First-principles data

Formula & System & Functional & Remark & Transition level above valence band of 4H-SiC (+1/0) [eV] \\
\hline
C atom in an interstitial position near the boundary between nitrided SiO$_{2}$ and 4H-SiC polar faces & 5.5 Å into the amorphous SiO2 from interface 1, the Si face, (0001), of 4H-SiC against nitrided SiO2, bonded to 1 O + 1 Si at charge +2, bonded to 1 O + 2 Si at charge -1 & TASK & one site in one model; one charge is only metastable; includes a wider rearrangement of the stack; the same calculation in HSE06 missed its lab check & -0.24 \\